At the one-shot HSE06 on r²SCAN+rVV10 orbitals and geometries level, a free-standing (111) film of 10 cation layers cut from polar orthorhombic (Pca21) ZrO2 (polar axis c, bare) (remark: this method missed its lab check; the k-mesh can miss a band edge) shows an ionisation potential from the bulk valence band maximum at the positively polarised face of 6.50 eV and an IE from the bulk valence band edge (P⁻ face) of 9.80 eV.

At the r²SCAN+rVV10 level, a free-standing (001) slab of tetragonal (P42/nmc) Hf0.5Zr0.5O2 with 6 cation layers (indexed on a 3.6 × 3.6 × 5.2 Å cell, Hf and Zr in alternate planes, at +1.5% biaxial strain, bare, held to its symmetry) (remark: the same calculation in HSE06 missed its lab check; keeps its phase only while its symmetry is held; the k-mesh can miss a band edge) shows an IP (bulk VBM, average of both sides) of 8.00 eV.

At the r²SCAN+rVV10 level, a free-standing (011) slab of monoclinic (P21/c) HfO2 with 8 cation layers (+3% in-plane biaxial strain, unpassivated) (remark: the same calculation in HSE06 missed its lab check; the k-mesh can miss a band edge) shows an IP (bulk VBM, average of both sides) of 6.26 eV.

According to one-shot HSE06 on r²SCAN+rVV10 orbitals and geometries, a free-standing (-111) slab of monoclinic (P21/c) HfO2 with 6 cation layers (2×1 cell, bare, doped with 1 Si for Hf per 87 Å² cell, dopants in the second cation layer) (remark: not checked against measurements; the k-mesh can miss a band edge) has an IE (dopant-side face) of 7.55 eV, an ionisation energy of the far face of 7.60 eV, an electron affinity (EA) at the face closest to the dopants of 2.12 eV, a χ (surface far from the dopants) of 2.18 eV and a computed energy band gap (counting any surface states) of 5.43 eV.

According to r²SCAN+rVV10, a free-standing (101) film of 4 cation layers cut from anatase (I41/amd) TiO2 (2×1 cell, with 2 × (O replaced by NH) on each face per 39 Å² cell) (remark: the same calculation in HSE06 missed its lab check; sensitive to the arrangement of H; the k-mesh can miss a band edge) has an IP (bulk VBM, average of both sides) of 6.45 eV.